Simulation summary

the gas-phase reaction Mg(iPr-amd)2 + HF → MgF(iPr-amd) + HiPr-amd (iPr-amd: N,N'-diisopropylacetamidinato) was studied in PBE0-D3(BJ) (remark: not checked against measurements), where its enthalpy of reaction at 298 K equals -5.2 kJ mol⁻¹ and its reaction entropy at 298 K and 1 bar equals 63 J/(mol K).

Within r2SCAN, Ga0.75Sc0.25N:Y (2.08 cat%), layered hexagonal structure with the layers fixed flat (stress-free, one quasi-random Ga35Sc12YN48 cell) (remark: not checked against measurements) is found to have an a-axis length of 3.433 angstrom and a lattice constant c of 4.601 angstrom.

the reaction of adsorbed TiF4 with adsorbed AlCl2 to give adsorbed AlCl2F and adsorbed TiF3 on Al-terminated γ-TiAl(110) was studied in rev-vdW-DF2 (remark: this method missed its lab check), where its activation barrier with respect to the separately adsorbed reactants equals 0.55 eV.

B on Si's site next to Sn on Si's site in diamond cubic Si (space group Fd-3m) (charge -1, C3v symmetry, local vibrational mode: the highest of 2, 2-fold degenerate) was studied in HSE06 at r2SCAN's lattice, where its harmonic frequency calculated in the 64-atom host supercell with one k-point equals 662 cm⁻¹.

a free-standing rutile (P42/mnm) TiO2(101) slab with 6 cation layers (2×1 cell, with 1 NH3 taken up on each face per 50 Å² cell) was studied in r2SCAN+rVV10 (remark: not checked against measurements; sensitive to the arrangement of H; the k-mesh can miss a band edge), where its average ionization potential of the two surfaces equals 5.70 eV, its E_vac − E_CBM averaged over both faces equals 3.29 eV and its calculated band gap (counting any surface states) equals 2.42 eV.

The reaction O-H* + Si2H6 → O-SiH2(SiH3)* + H2 on amorphous Si2N2O with 1.7 NH2, 3.4 OH and 3.4 NH per nm² (1.18 nm² cell) was studied in ωB97M-V//r2SCAN+rVV10 (remark: not checked against measurements; its edge-sharing tetrahedra may be unusually reactive; one patch of a glass that a learned potential made; the slab has a lower form), where its reaction energy to the adsorbed products, relative to the separated reactants equals -0.99 eV and its reaction energy between isolated reactants and isolated products equals -1.01 eV.

Within PBEsol on HSE06 geometries, the Mg_Si–F_O pair in α-quartz silica (space group P3221) (charge 0, spin 1/2, about C1 symmetry, nucleus: O with 1 Si at 1.56 Å and 1 Mg at 1.82 Å, 3.16 Å from the atom with the most spin) (remark: HSE06, which gave the structure, may spread the hole too far) is found to have a ¹⁷O isotropic hyperfine coupling constant of -3.15 MHz, a ¹⁷O anisotropic hfi parameter (A∥ − a)/2 of -18.4 MHz, a ¹⁷O quadrupole coupling constant of -1.73 MHz and a Voronoi spin population of the atom of 0.126 electrons.

Within r2SCAN, Ta migration by the vacancy mechanism in fluorite-type CoSi2 (space group Fm-3m) (path: the lowest for long-range travel, on Co's site, paired with a vacancy of Co) (remark: not checked against measurements) is found to have a migration barrier of 2.69 eV, an activation volume for migration (positive when the barrier increases with pressure) of 6.2 Å^3, a strain derivative of the migration barrier for biaxial strain in the (001) plane (tensile positive), minimum over orientations of -242 meV/%, a maximum ∂Em/∂ε_biax over orientations, (001) plane, tensile strain positive of 131 meV/%, a minimum strain derivative of the migration barrier over orientations, uniaxial stress along [100] (tensile strain positive) of -138 meV/% and a highest change in migration barrier per unit tensile strain over all orientations, uniaxial stress along [100] of 95 meV/%.

HfI4 adsorbed on a full inhibitor layer of acetic acid (bound by AcOH → C2H3O2* + ½ H2; 7.6 per nm²), less one molecule per cell, on clean ruthenium (0001) surface (1.57 nm² cell, gas at 10 Pa) was studied in transition-state theory on optB88-vdW//r2SCAN+rVV10 (remark: not checked against measurements; with estimated vibrations), where its log10 of the equilibrium site occupancy (fraction of sites) by the intact molecule at 250 °C, neglecting reactions equals -9.2.

Within r2SCAN+rVV10, Hf0.5Zr0.5O2 (polar orthorhombic Pca2₁) doped with La on 6.25% of the cation sublattice and charge-balanced by vacancies on 1.56% of O sites (clamped to the polar phase's (001) plane at +3% biaxial strain, in its own lowest orientation, one quasi-random Hf15Zr15La2O63 cell) is found to have a mean atomic charge of La from Bader analysis of 2.15 e, a mean atomic charge of Hf from Bader analysis of 2.73 e, a mean atomic charge of Zr from Bader analysis of 2.68 e and a mean atomic charge of O from Bader analysis of -1.36 e.

Within HSE06, hexagonal Li2Pd (space group P6/mmm) (r2SCAN structure) (remark: the lattice has imaginary phonons at 295 K in one or more functionals) is found to have a Sharvin conductance per unit area through the (0001) plane of 0.824 ×10¹⁵ S/m², a Sharvin conductance per unit area through the (10-10) plane of 0.435 ×10¹⁵ S/m², a Sharvin conductance per unit area through the (11-20) plane of 0.419 ×10¹⁵ S/m² and a Sharvin conductance per unit area through the (10-11) plane of 0.717 ×10¹⁵ S/m².

Within r2SCAN, tetragonal NbBe12 (space group I4/mmm) (r2SCAN structure) is found to have a Sharvin conductance per unit area through the (001) plane of 0.597 ×10¹⁵ S/m², a Sharvin conductance per unit area through the (100) plane of 0.392 ×10¹⁵ S/m², a Sharvin conductance per unit area through the (110) plane of 0.414 ×10¹⁵ S/m², a Sharvin conductance per unit area through the (101) plane of 0.553 ×10¹⁵ S/m² and a Sharvin conductance per unit area through the (111) plane of 0.526 ×10¹⁵ S/m².